Computed values

Formula & Symmetry & Functional & Calculated E_g^dir [eV] \\
\hline
CrSi3 & P6222 & r2SCAN & 0.18 \\